First-principles data

DD-r2SCANH with spin-orbit coupling gives CdCu2SiSe2S2 (space group C2, no. 5) a theoretical bandgap energy of 1.95 eV. HSE06 predicts that V5Mg8O16 (space group C2/m, no. 12) has a theoretical bandgap energy of 1.08 eV. HSE06 predicts that SnCdAg2SeS3 (space group Pc, no. 7) has a theoretical bandgap energy of 1.47 eV. HSE06 predicts that Sr3Ga3N5 (space group C2/c) has a theoretical bandgap energy of 2.45 eV. HSE06 predicts that InI (space group Cmcm, no. 63) has a theoretical bandgap energy of 1.41 eV. TASK predicts that Na2ZnSnO4 (space group P2/m) has a theoretical bandgap energy of 3.35 eV. an optimally tuned hybrid with spin-orbit coupling gives MgZn2N2 (space group P-3m1) a theoretical bandgap energy of 1.38 eV. r2SCANh gives TlCsO2 (space group P63/mmc, no. 194) a theoretical bandgap energy of 2.10 eV. HSE06 predicts that ScB3O6 (space group C2, no. 5) has a theoretical bandgap energy of 6.20 eV. HSE06 gives Ga2Ge2O7 (space group C2/c, no. 15) a theoretical bandgap energy of 4.79 eV. r2SCAN+rVV10 predicts that ordered ZnTe0.75Se0.25 (space group P-43m, no. 215) has a theoretical bandgap energy of 1.58 eV. HSE06 predicts that CaLi2Br4 (space group C2/m, no. 12) has a theoretical bandgap energy of 5.90 eV.